Relaxed structures from a DFT study of an O vacancy near the interface of amorphous Al2O3 on bixbyite In2O3(001)

They can include metastable forms and reference structures, such as a clean host or a free molecule. Learned potentials proposed many of the starting structures, and made any amorphous part.

A periodic cell (Al44In48O137, charge +1, net moment 1 μB), relaxed in r2SCAN:
229
Lattice="10.1571 0 0 0 10.1571 0 0 0 26.5713" pbc="T T T"
O 8.815 6.368 0.006
O 6.526 4.103 0.063
O 1.976 4.52 0.307
O 3.896 9.501 0.331
In 2.691 7.808 0.978
In 7.888 2.726 1.109
In 0.097 4.975 1.14
In 0.225 9.872 1.085
In 5.309 0.596 1.243
In 7.628 7.782 1.174
In 2.721 2.793 1.273
In 5.375 5.462 1.288
O 9.317 1.277 2.071
O 1.223 6.473 2.133
O 6.321 9.122 2.125
O 4.228 4.045 2.22
O 4.022 6.812 2.333
O 1.735 9.199 2.396
O 3.68 1.344 2.538
O 8.736 4.15 2.479
O 6.817 6.361 2.531
O 9.096 8.693 2.47
O 6.52 1.771 2.595
O 1.371 3.663 2.69
In 7.829 0.144 3.329
In 2.678 5.265 3.328
In 9.983 2.683 3.695
In 0.486 7.773 3.661
In 5.529 7.778 3.681
In 4.933 2.684 3.77
In 2.678 0.161 3.999
In 7.794 5.229 4.075
O 1.357 1.7 4.818
O 6.453 3.679 4.827
O 9.111 6.812 4.793
O 4.002 8.727 4.754
O 6.796 9.199 4.848
O 8.751 1.273 4.861
O 3.666 4.14 4.898
O 1.732 6.359 4.877
O 6.317 6.44 5.234
O 1.257 9.11 5.199
O 4.11 1.338 5.269
O 9.21 4.028 5.257
In 0.158 0.484 6.216
In 2.689 2.7 6.217
In 7.78 2.689 6.232
In 5.223 4.897 6.241
In 0.163 5.578 6.217
In 2.673 7.773 6.216
In 7.759 7.774 6.205
In 5.23 9.964 6.209
O 6.339 1.354 7.184
O 1.266 4.034 7.195
O 4.098 6.431 7.198
O 9.191 9.105 7.174
O 8.729 6.341 7.542
O 3.647 9.196 7.538
O 1.721 1.268 7.569
O 9.113 1.708 7.632
O 6.793 4.111 7.557
O 1.344 6.802 7.647
O 6.415 8.739 7.618
O 4.022 3.651 7.669
In 7.755 0.149 8.388
In 2.682 5.224 8.42
In 0.498 2.682 8.739
In 4.87 7.776 8.733
In 9.941 7.758 8.742
In 5.566 2.687 8.765
In 2.675 0.145 9.087
In 7.769 5.221 9.077
O 6.411 6.8 9.828
O 4.021 1.705 9.926
O 9.109 3.629 9.853
O 1.318 8.736 9.871
O 8.698 9.185 9.937
O 6.79 1.246 9.951
O 1.715 4.105 9.974
O 3.644 6.34 9.974
O 1.242 1.336 10.348
O 6.367 4.033 10.312
O 9.183 6.413 10.327
O 4.085 9.118 10.311
In 2.67 7.772 11.248
In 5.209 0.488 11.294
In 2.674 2.658 11.302
In 7.779 2.673 11.261
In 0.128 4.845 11.262
In 5.255 5.589 11.264
In 7.708 7.757 11.258
In 0.095 9.962 11.257
O 4.142 4.015 12.164
O 1.228 6.378 12.308
O 6.248 9.09 12.28
O 9.186 1.316 12.388
O 8.751 4.08 12.613
O 6.778 6.352 12.611
O 9.07 8.722 12.643
O 1.635 9.109 12.629
O 6.447 1.749 12.668
O 1.37 3.604 12.744
O 4.001 6.906 12.727
O 3.624 1.258 12.824
In 2.735 5.241 13.334
In 7.685 0.064 13.427
In 4.912 2.716 13.789
In 0.365 7.662 13.75
In 10.001 2.68 13.85
In 5.489 7.767 13.951
In 7.83 5.264 14.102
In 2.566 10.118 14.14
O 3.755 4.182 14.815
O 8.913 6.901 14.882
O 6.968 8.935 14.945
O 6.643 3.572 14.975
O 1.229 1.384 15.096
O 8.721 1.105 15.226
O 6.014 6.172 15.244
O 2.109 6.294 15.189
O 5.716 1.238 15.281
O 9.322 4.072 15.284
O 4.009 9.205 15.308
O 1.053 8.868 15.435
Al 7.232 2.017 15.688
Al 8.007 7.989 15.946
Al 10.138 0.119 16.125
Al 5.925 4.72 16.178
Al 3.039 4.997 16.229
Al 4.684 0.31 16.341
O 1.582 3.939 16.533
Al 1.877 2.158 16.616
Al 1.671 7.377 16.572
Al 10.097 4.766 16.667
O 3.543 1.608 16.952
O 9.119 9.019 16.979
O 4.539 4.199 17.161
O 7.364 4.856 17.241
O 0.135 6.469 17.167
O 7.152 2.141 17.428
O 7.171 7.503 17.418
O 0.685 1.07 17.513
O 2.923 6.294 17.532
O 5.551 9.899 17.822
O 1.419 8.402 18.039
O 9.575 3.954 18.233
Al 9.8 7.893 18.282
Al 3.973 3.049 18.404
Al 7.817 3.499 18.449
Al 7.31 6.103 18.536
Al 6.358 8.506 18.599
Al 6.571 1.031 18.727
O 2.166 2.809 18.702
Al 1.266 1.316 19.153
Al 2.932 5.967 19.244
Al 0.779 3.814 19.34
O 4.995 1.902 19.439
O 8.753 6.852 19.454
O 5.989 7.02 19.518
O 7.323 9.708 19.528
O 3.91 4.496 19.637
O 6.949 4.625 19.585
Al 1.761 8.832 19.681
O 2.504 0.279 19.826
O 7.636 2.129 19.756
O 10.119 9.067 19.915
O 1.416 5.28 19.97
O 0.231 2.321 20.184
O 2.532 7.404 20.326
Al 4.023 1.002 20.84
Al 5.941 5.608 20.768
Al 8.608 9.56 20.766
Al 6.448 2.636 20.982
Al 8.608 6.722 21.278
Al 3.804 4.229 21.441
O 4.391 6.158 21.474
Al 9.26 2.338 21.58
O 3.2 2.45 21.603
O 5.663 1.196 21.728
O 5.524 3.975 21.692
Al 1.662 6.2 21.669
O 7.953 8.314 21.832
O 3.794 9.531 21.804
O 7.306 5.775 21.888
O 9.182 0.587 21.957
O 7.77 3.032 22.087
O 10.071 6.133 22.051
Al 3.984 7.724 22.196
O 2.389 4.675 22.395
O 0.138 3.401 22.54
Al 1.834 2.876 22.793
O 2.366 7.408 22.849
O 1.501 0.995 22.91
Al 2.962 0.04 23.216
Al 6.992 4.271 23.154
Al 0.021 0.128 23.419
Al 6.964 8.273 23.392
Al 5.788 1.176 23.504
Al 9.989 4.959 23.469
O 5.225 7.788 23.508
O 0.092 8.618 23.942
O 6.97 10.027 23.976
O 4.157 0.938 24.122
O 6.173 2.767 24.121
O 8.46 4.679 24.22
O 6.143 5.413 24.195
O 7.964 7.367 24.482
O 1.689 3.229 24.561
O 0.916 5.89 24.553
Al 1.761 7.752 24.571
O 2.495 9.402 24.655
O 9.511 1.127 24.755
Al 4.851 6.396 24.899
O 4.103 4.604 25.215
Al 2.349 4.936 25.244
Al 7.967 0.39 25.39
Al 7.486 5.779 25.352
O 3.149 6.835 25.447
Al 9.45 7.806 25.421
Al 0.509 2.318 25.572
Al 5.283 3.312 25.556
Al 3.254 0.517 25.762
O 6.021 6.762 26.303
O 0.9 8.09 26.296
O 8.642 9.195 26.318
O 4.244 2.055 26.42
O 1.622 1.22 26.501
O 6.945 1.237 26.471
O 9.614 3.276 26.547

A periodic cell (Al44In48O137, charge +1, net moment 1 μB), relaxed in r2SCAN:
229
Lattice="10.1571 0 0 0 10.1571 0 0 0 26.5713" pbc="T T T"
O 6.541 4.136 0.038
O 2.004 4.546 0.337
O 3.906 9.524 0.333
In 2.697 7.826 0.971
In 7.906 2.763 1.1
In 0.105 5.005 1.115
In 0.233 9.886 1.081
In 5.322 0.618 1.238
In 7.632 7.789 1.168
In 2.732 2.8 1.278
In 5.365 5.474 1.258
O 9.325 1.292 2.067
O 1.224 6.482 2.14
O 6.326 9.132 2.126
O 4.246 4.054 2.23
O 4.024 6.82 2.329
O 1.739 9.205 2.404
O 3.693 1.348 2.547
O 8.758 4.167 2.474
O 6.815 6.361 2.524
O 9.1 8.698 2.478
O 6.535 1.784 2.601
O 1.386 3.662 2.702
In 7.832 0.148 3.324
In 2.687 5.266 3.323
In 9.996 2.68 3.691
In 0.489 7.772 3.663
In 5.538 7.772 3.675
In 4.943 2.682 3.772
In 2.694 0.151 3.999
In 7.797 5.222 4.069
O 1.365 1.685 4.82
O 6.465 3.669 4.84
O 9.121 6.797 4.804
O 4.012 8.709 4.763
O 8.763 1.262 4.86
O 3.675 4.133 4.906
O 1.74 6.347 4.886
O 6.809 9.185 4.855
O 6.322 6.426 5.236
O 1.271 9.093 5.207
O 4.124 1.322 5.274
O 9.214 4.017 5.26
In 0.165 0.462 6.21
In 2.701 2.682 6.213
In 7.789 2.67 6.235
In 5.234 4.878 6.247
In 0.171 5.56 6.224
In 2.681 7.752 6.225
In 7.767 7.752 6.207
In 5.239 9.938 6.214
O 6.355 1.323 7.181
O 1.28 4.014 7.2
O 4.111 6.405 7.222
O 9.206 9.075 7.184
O 3.665 9.16 7.549
O 1.736 1.238 7.564
O 9.123 1.676 7.628
O 6.796 4.087 7.579
O 8.729 6.316 7.569
O 6.425 8.693 7.636
O 4.031 3.625 7.678
O 1.349 6.776 7.665
In 7.774 0.105 8.386
In 2.698 5.2 8.431
In 0.512 2.647 8.724
In 5.576 2.657 8.767
In 4.891 7.73 8.758
In 9.933 7.721 8.768
In 2.679 0.105 9.083
In 7.767 5.196 9.106
O 9.129 3.608 9.826
O 6.806 1.208 9.921
O 4.042 1.655 9.927
O 6.415 6.768 9.934
O 1.329 8.689 9.885
O 1.735 4.063 9.978
O 3.664 6.292 10.014
O 8.687 9.128 9.966
O 1.249 1.296 10.338
O 4.092 9.068 10.309
O 6.379 4.002 10.355
O 9.165 6.38 10.384
In 7.822 2.61 11.226
In 0.17 4.815 11.243
In 5.248 0.404 11.264
In 2.683 2.607 11.287
In 5.269 5.557 11.342
In 2.692 7.737 11.271
In 0.103 9.907 11.255
In 7.702 7.707 11.361
O 4.123 3.978 12.187
O 9.205 1.259 12.348
O 1.248 6.34 12.318
O 6.239 9.017 12.332
O 6.473 1.664 12.594
O 8.838 4.003 12.563
O 1.658 9.085 12.641
O 9.085 8.684 12.691
O 3.618 1.203 12.799
O 1.442 3.562 12.789
O 4.009 6.879 12.797
O 6.704 6.281 12.872
In 7.672 0.017 13.446
In 2.745 5.215 13.376
In 4.932 2.63 13.676
In 10.069 2.57 13.822
In 0.42 7.64 13.769
In 8.002 5.145 14.08
In 5.396 7.724 14.161
In 2.581 10.1 14.169
O 6.615 3.592 14.716
O 4.032 4.361 14.859
O 8.916 6.858 14.852
O 6.947 8.868 14.993
O 8.731 1.115 15.125
O 1.255 1.355 15.138
O 5.759 1.28 15.222
O 2.1 6.274 15.201
O 9.355 3.96 15.258
O 4.077 9.224 15.29
O 1.117 8.844 15.448
Al 7.284 2.096 15.604
Al 5.623 4.578 15.884
Al 8.097 7.999 15.914
O 5.553 6.374 16.019
Al 0.035 0.162 16.114
Al 4.756 0.344 16.325
Al 3.058 5.035 16.289
O 1.623 3.923 16.458
Al 10.128 4.714 16.623
Al 1.638 7.368 16.614
Al 1.88 2.136 16.75
O 3.562 1.573 16.914
O 7.21 4.741 16.854
O 9.15 9.082 16.861
O 0.088 6.426 17.1
O 4.473 4.142 17.21
O 7.213 2.176 17.328
O 0.636 1.079 17.536
O 2.853 6.312 17.571
O 7.59 7.464 17.566
O 5.728 9.942 17.725
Al 6.423 6.082 17.77
Al 9.631 7.801 18.131
O 1.246 8.354 18.09
O 9.528 4.012 18.178
Al 7.722 3.672 18.291
Al 3.907 3.021 18.458
Al 6.548 8.598 18.575
Al 6.633 1.133 18.67
O 2.084 2.762 18.659
O 5.696 7.166 19.149
O 6.73 4.909 19.17
Al 1.092 1.179 19.291
Al 0.727 3.81 19.314
Al 2.861 6.003 19.288
O 4.996 1.906 19.417
O 7.427 9.842 19.509
O 3.811 4.503 19.628
Al 1.785 8.916 19.649
O 2.675 0.318 19.672
O 7.539 2.376 19.653
O 9.108 7.678 19.843
O 1.338 5.288 19.97
O 0.286 9.845 20.014
O 0.189 2.417 20.246
O 2.424 7.438 20.352
Al 5.953 5.727 20.546
Al 8.772 9.498 20.689
Al 4.014 0.992 20.781
Al 6.434 2.612 20.988
Al 3.827 4.242 21.407
O 4.441 6.264 21.35
Al 8.639 6.884 21.381
O 3.223 2.463 21.603
O 5.567 4.045 21.563
O 5.645 1.198 21.727
Al 9.28 2.357 21.67
O 7.332 5.808 21.662
Al 1.629 6.227 21.674
O 3.754 9.552 21.802
O 7.906 8.431 21.92
O 9.12 0.608 22.015
O 7.76 3.049 22.082
O 10.062 6.165 22.123
Al 3.977 7.761 22.181
O 2.425 4.708 22.373
O 0.148 3.418 22.647
Al 1.866 2.909 22.802
O 1.49 1.032 22.92
O 2.388 7.388 22.875
Al 6.957 4.349 23.059
Al 2.951 0.08 23.211
Al 0.004 0.15 23.41
Al 6.923 8.38 23.428
Al 5.765 1.227 23.5
Al 9.98 4.986 23.507
O 5.19 7.856 23.524
O 0.101 8.634 23.944
O 6.928 10.101 24.037
O 4.143 0.974 24.13
O 6.12 2.84 24.075
O 6.121 5.506 24.102
O 8.41 4.745 24.172
O 7.938 7.433 24.486
O 1.771 3.236 24.589
O 0.924 5.886 24.595
Al 1.765 7.777 24.573
O 2.494 9.428 24.653
O 9.529 1.141 24.782
Al 4.842 6.456 24.881
O 4.136 4.662 25.26
Al 2.37 4.95 25.267
Al 7.457 5.829 25.307
Al 7.972 0.437 25.406
Al 9.439 7.847 25.417
O 3.145 6.873 25.475
Al 0.542 2.334 25.563
Al 5.287 3.335 25.553
Al 3.26 0.536 25.756
O 6.019 6.785 26.287
O 0.89 8.123 26.309
O 8.634 9.229 26.333
O 4.257 2.079 26.429
O 1.635 1.238 26.521
O 6.952 1.294 26.481
O 9.636 3.309 26.522
O 8.808 6.392 26.555

A periodic cell (Al44In48O137), relaxed in r2SCAN:
229
Lattice="10.1571 0 0 0 10.1571 0 0 0 26.5713" pbc="T T T"
O 6.525 4.109 0.049
O 8.808 6.367 -0.001
O 1.968 4.511 0.295
O 3.895 9.497 0.319
In 2.686 7.807 0.981
In 7.883 2.727 1.109
In 0.096 4.971 1.146
In 0.221 9.874 1.089
In 5.304 0.592 1.244
In 7.63 7.781 1.179
In 2.718 2.792 1.276
In 5.376 5.463 1.293
O 9.312 1.28 2.064
O 1.222 6.475 2.127
O 6.319 9.12 2.12
O 4.227 4.04 2.213
O 4.021 6.811 2.328
O 1.735 9.199 2.389
O 3.677 1.34 2.531
O 8.731 4.15 2.474
O 6.819 6.36 2.528
O 9.096 8.694 2.466
O 6.517 1.771 2.588
O 1.365 3.667 2.683
In 7.825 0.144 3.333
In 2.679 5.266 3.332
In 9.982 2.683 3.698
In 0.483 7.771 3.664
In 5.526 7.777 3.686
In 4.932 2.682 3.771
In 2.677 0.159 4
In 7.793 5.227 4.079
O 1.357 1.7 4.812
O 6.454 3.676 4.825
O 9.108 6.81 4.789
O 3.997 8.726 4.751
O 6.793 9.198 4.846
O 8.75 1.272 4.859
O 3.665 4.138 4.894
O 1.728 6.358 4.875
O 6.315 6.438 5.231
O 1.254 9.108 5.195
O 4.11 1.337 5.264
O 9.21 4.026 5.253
In 0.157 0.481 6.218
In 2.688 2.698 6.219
In 7.778 2.688 6.235
In 5.222 4.897 6.244
In 0.162 5.575 6.22
In 2.671 7.772 6.218
In 7.758 7.772 6.207
In 5.228 9.964 6.212
O 6.337 1.352 7.187
O 1.265 4.031 7.196
O 4.096 6.43 7.198
O 9.19 9.102 7.175
O 8.729 6.337 7.541
O 3.647 9.195 7.537
O 1.72 1.264 7.566
O 9.11 1.706 7.632
O 6.791 4.109 7.557
O 1.345 6.8 7.648
O 6.415 8.736 7.619
O 4.021 3.649 7.668
In 7.754 0.147 8.392
In 2.681 5.222 8.424
In 0.496 2.679 8.741
In 4.87 7.773 8.734
In 9.942 7.755 8.744
In 5.563 2.683 8.767
In 2.674 0.142 9.087
In 7.771 5.216 9.077
O 6.411 6.793 9.829
O 4.02 1.702 9.929
O 9.108 3.626 9.857
O 1.319 8.733 9.874
O 8.698 9.183 9.941
O 6.789 1.241 9.958
O 1.714 4.103 9.979
O 3.645 6.334 9.979
O 1.241 1.335 10.349
O 6.367 4.026 10.317
O 9.183 6.412 10.329
O 4.085 9.113 10.313
In 2.669 7.768 11.25
In 5.208 0.482 11.296
In 2.673 2.655 11.303
In 7.78 2.667 11.264
In 0.13 4.845 11.263
In 5.255 5.583 11.264
In 7.707 7.753 11.255
In 0.095 9.96 11.257
O 4.144 4.011 12.174
O 1.227 6.374 12.318
O 6.247 9.082 12.286
O 9.189 1.311 12.397
O 8.754 4.075 12.62
O 6.778 6.347 12.618
O 9.065 8.716 12.649
O 1.63 9.104 12.636
O 6.453 1.742 12.683
O 3.999 6.903 12.736
O 3.627 1.254 12.83
O 1.378 3.601 12.756
In 2.737 5.238 13.337
In 7.688 0.056 13.426
In 4.913 2.713 13.788
In 10.003 2.677 13.85
In 0.358 7.659 13.751
In 5.495 7.757 13.945
In 7.836 5.262 14.104
In 2.57 10.112 14.139
O 3.77 4.191 14.829
O 8.911 6.899 14.902
O 6.648 3.564 14.984
O 6.959 8.939 14.956
O 1.23 1.38 15.108
O 8.719 1.097 15.244
O 2.109 6.29 15.202
O 5.701 1.238 15.304
O 9.33 4.072 15.292
O 6.021 6.173 15.254
O 1.043 8.863 15.447
O 3.98 9.204 15.354
Al 7.227 2.006 15.692
Al 7.999 7.99 15.953
Al 10.135 0.116 16.132
Al 5.921 4.714 16.173
Al 3.043 5.005 16.235
Al 4.669 0.314 16.361
Al 1.875 2.158 16.614
O 1.59 3.94 16.55
Al 1.675 7.388 16.571
Al 10.104 4.77 16.67
O 3.54 1.622 16.985
O 9.113 9.017 16.995
O 4.542 4.205 17.175
O 7.358 4.853 17.246
O 0.144 6.468 17.181
O 7.154 2.137 17.435
O 7.16 7.503 17.426
O 0.687 1.073 17.523
O 2.93 6.303 17.538
O 5.542 9.902 17.844
O 1.419 8.405 18.046
O 9.572 3.958 18.239
Al 9.802 7.887 18.286
Al 3.971 3.05 18.405
Al 7.816 3.499 18.447
Al 7.299 6.099 18.537
Al 6.352 8.505 18.607
Al 6.575 1.03 18.734
O 2.168 2.82 18.728
Al 1.271 1.325 19.157
Al 2.931 5.97 19.245
Al 0.775 3.819 19.346
O 5.001 1.912 19.45
O 8.744 6.848 19.455
O 5.982 7.018 19.525
O 7.324 9.705 19.533
O 3.909 4.503 19.644
O 6.939 4.617 19.588
Al 1.761 8.834 19.686
O 2.504 0.282 19.83
O 7.642 2.127 19.762
O 10.12 9.052 19.931
O 1.41 5.29 19.969
O 0.226 2.321 20.185
O 2.541 7.408 20.329
Al 4.022 1.004 20.844
Al 5.933 5.604 20.771
Al 8.608 9.553 20.77
Al 6.439 2.638 20.976
Al 8.601 6.719 21.278
Al 3.798 4.232 21.446
O 4.388 6.154 21.487
Al 9.246 2.336 21.571
O 3.197 2.45 21.605
O 5.661 1.194 21.729
O 5.516 3.973 21.696
Al 1.653 6.202 21.669
O 7.945 8.31 21.833
O 3.79 9.532 21.803
O 7.301 5.769 21.884
O 9.175 0.586 21.956
O 10.064 6.13 22.049
O 7.76 3.029 22.086
Al 3.976 7.724 22.196
O 2.377 4.674 22.389
O 0.126 3.4 22.53
Al 1.823 2.874 22.787
O 2.356 7.412 22.844
O 1.495 0.992 22.901
Al 2.955 0.04 23.214
Al 6.984 4.268 23.154
Al 0.016 0.128 23.418
Al 6.958 8.273 23.395
Al 5.785 1.175 23.505
Al 9.981 4.954 23.468
O 5.219 7.793 23.505
O 0.084 8.618 23.935
O 6.968 10.027 23.973
O 4.152 0.937 24.116
O 6.166 2.767 24.118
O 8.452 4.676 24.217
O 6.138 5.416 24.186
O 1.678 3.228 24.549
O 0.911 5.886 24.543
O 7.959 7.362 24.476
Al 1.753 7.751 24.571
O 2.488 9.401 24.65
O 9.507 1.13 24.749
Al 4.844 6.39 24.896
O 4.096 4.597 25.195
Al 2.344 4.935 25.237
Al 7.964 0.392 25.389
Al 7.476 5.774 25.355
O 3.142 6.828 25.432
Al 9.442 7.803 25.419
Al 0.505 2.32 25.572
Al 5.277 3.31 25.556
Al 3.249 0.518 25.76
O 6.011 6.758 26.295
O 0.895 8.081 26.284
O 8.638 9.195 26.311
O 4.24 2.054 26.413
O 1.621 1.221 26.49
O 6.938 1.242 26.461
O 9.606 3.279 26.538

A periodic cell (Al44In48O137), relaxed in r2SCAN:
229
Lattice="10.1571 0 0 0 10.1571 0 0 0 26.5713" pbc="T T T"
O 6.54 4.142 0.023
O 1.998 4.536 0.325
O 3.905 9.52 0.322
In 2.693 7.823 0.972
In 7.902 2.762 1.099
In 0.104 4.999 1.12
In 0.23 9.885 1.083
In 5.318 0.614 1.238
In 7.634 7.787 1.172
In 2.73 2.798 1.28
In 5.366 5.474 1.262
O 9.32 1.294 2.058
O 1.225 6.482 2.131
O 6.324 9.13 2.119
O 4.246 4.05 2.221
O 4.023 6.818 2.322
O 1.739 9.204 2.394
O 3.691 1.344 2.539
O 8.752 4.166 2.467
O 6.817 6.359 2.519
O 9.101 8.699 2.471
O 6.532 1.784 2.591
O 1.379 3.666 2.693
In 7.829 0.148 3.326
In 2.688 5.266 3.327
In 9.995 2.679 3.693
In 0.487 7.769 3.665
In 5.536 7.771 3.678
In 4.942 2.68 3.772
In 2.693 0.149 3.999
In 7.795 5.22 4.071
O 1.366 1.685 4.812
O 6.465 3.666 4.835
O 9.117 6.796 4.797
O 4.007 8.709 4.757
O 6.806 9.184 4.849
O 8.763 1.262 4.856
O 3.674 4.13 4.899
O 1.736 6.346 4.881
O 6.319 6.424 5.23
O 1.268 9.093 5.199
O 4.124 1.321 5.267
O 9.213 4.015 5.254
In 0.164 0.46 6.211
In 2.7 2.68 6.215
In 7.788 2.669 6.238
In 5.233 4.878 6.249
In 0.169 5.558 6.227
In 2.679 7.752 6.227
In 7.766 7.75 6.208
In 5.237 9.939 6.217
O 6.353 1.323 7.182
O 1.278 4.011 7.197
O 4.109 6.405 7.218
O 9.205 9.073 7.183
O 3.663 9.162 7.545
O 1.735 1.236 7.558
O 9.121 1.675 7.626
O 6.794 4.087 7.577
O 8.728 6.313 7.564
O 6.424 8.692 7.633
O 4.03 3.624 7.674
O 1.348 6.775 7.662
In 7.773 0.104 8.389
In 2.697 5.199 8.434
In 0.51 2.646 8.725
In 5.573 2.656 8.771
In 4.891 7.729 8.757
In 9.934 7.719 8.769
In 2.679 0.104 9.083
In 7.766 5.194 9.105
O 9.127 3.607 9.826
O 6.804 1.204 9.926
O 4.04 1.654 9.929
O 6.416 6.765 9.933
O 1.328 8.69 9.886
O 1.735 4.061 9.98
O 3.665 6.288 10.016
O 8.684 9.128 9.969
O 1.247 1.297 10.336
O 4.093 9.064 10.309
O 6.379 3.998 10.358
O 9.164 6.381 10.385
In 7.824 2.607 11.226
In 0.171 4.818 11.242
In 5.246 0.401 11.267
In 2.682 2.606 11.29
In 5.269 5.555 11.343
In 2.69 7.735 11.271
In 0.102 9.909 11.253
In 7.699 7.707 11.36
O 4.125 3.978 12.194
O 1.245 6.338 12.327
O 6.233 9.013 12.345
O 9.207 1.257 12.357
O 6.479 1.661 12.606
O 8.842 4 12.566
O 1.651 9.085 12.645
O 9.078 8.682 12.696
O 3.624 1.2 12.802
O 1.45 3.561 12.8
O 4.005 6.883 12.806
O 6.699 6.281 12.885
In 7.675 0.014 13.447
In 2.746 5.216 13.378
In 4.936 2.631 13.675
In 10.075 2.569 13.821
In 0.412 7.641 13.769
In 8.01 5.146 14.076
In 5.397 7.731 14.157
In 2.584 10.097 14.166
O 6.622 3.591 14.725
O 4.038 4.367 14.869
O 8.913 6.859 14.87
O 6.94 8.877 15.01
O 8.735 1.112 15.141
O 5.751 1.288 15.241
O 1.264 1.355 15.156
O 2.104 6.269 15.216
O 9.366 3.962 15.262
O 4.065 9.227 15.318
O 1.112 8.84 15.458
Al 7.285 2.092 15.606
Al 5.627 4.579 15.886
Al 8.094 8.004 15.922
O 5.55 6.373 16.048
Al 0.036 0.161 16.118
Al 4.751 0.348 16.339
Al 3.066 5.041 16.296
O 1.631 3.925 16.481
Al 10.134 4.716 16.626
Al 1.64 7.371 16.616
Al 1.879 2.134 16.756
O 7.216 4.739 16.861
O 9.148 9.085 16.875
O 3.569 1.586 16.953
O 0.094 6.424 17.114
O 4.481 4.144 17.22
O 7.219 2.173 17.334
O 0.638 1.076 17.548
O 2.858 6.317 17.58
O 7.593 7.462 17.577
O 5.726 9.943 17.741
Al 6.42 6.08 17.77
Al 9.632 7.799 18.133
O 1.246 8.354 18.097
O 9.529 4.012 18.183
Al 7.724 3.672 18.291
Al 3.908 3.008 18.448
Al 6.55 8.596 18.58
Al 6.643 1.13 18.673
O 2.083 2.757 18.677
O 6.726 4.904 19.174
O 5.701 7.166 19.163
Al 1.097 1.179 19.298
Al 0.727 3.807 19.317
Al 2.859 5.998 19.291
O 5.006 1.912 19.429
O 7.434 9.84 19.513
O 3.807 4.497 19.629
O 2.681 0.315 19.672
O 7.547 2.372 19.66
Al 1.788 8.913 19.653
O 9.114 7.68 19.85
O 1.334 5.288 19.973
O 0.294 9.844 20.029
O 0.186 2.415 20.249
O 2.426 7.435 20.357
Al 5.949 5.726 20.545
Al 8.776 9.492 20.691
Al 4.015 0.989 20.783
Al 6.424 2.608 20.981
Al 3.823 4.237 21.406
O 4.437 6.258 21.354
Al 8.634 6.882 21.383
O 3.22 2.457 21.605
O 5.562 4.042 21.566
O 5.644 1.192 21.729
Al 9.268 2.354 21.664
O 7.328 5.805 21.66
Al 1.622 6.222 21.674
O 3.749 9.548 21.801
O 7.9 8.429 21.92
O 9.112 0.606 22.015
O 7.75 3.044 22.081
O 10.055 6.159 22.122
Al 3.969 7.757 22.179
O 2.418 4.702 22.368
O 0.138 3.413 22.643
Al 1.857 2.904 22.797
O 1.484 1.027 22.913
O 2.38 7.385 22.874
Al 6.948 4.344 23.057
Al 2.946 0.077 23.208
Al 10.156 0.148 23.408
Al 6.917 8.376 23.428
Al 5.762 1.223 23.5
Al 9.971 4.979 23.507
O 5.184 7.855 23.519
O 0.093 8.63 23.936
O 6.924 10.097 24.035
O 4.139 0.969 24.125
O 6.113 2.838 24.072
O 6.115 5.505 24.093
O 8.401 4.739 24.169
O 7.932 7.426 24.48
O 1.765 3.23 24.58
O 0.918 5.878 24.587
Al 1.758 7.774 24.574
O 2.486 9.426 24.648
O 9.525 1.14 24.776
Al 4.835 6.448 24.877
O 4.129 4.655 25.243
Al 2.365 4.946 25.26
Al 7.447 5.821 25.31
Al 7.969 0.436 25.405
Al 9.431 7.842 25.414
O 3.139 6.866 25.466
Al 0.539 2.333 25.562
Al 5.282 3.333 25.552
Al 3.256 0.535 25.754
O 6.01 6.78 26.278
O 0.885 8.114 26.297
O 8.63 9.227 26.325
O 4.253 2.077 26.422
O 1.633 1.235 26.512
O 6.945 1.299 26.47
O 9.631 3.31 26.513
O 8.802 6.39 26.548
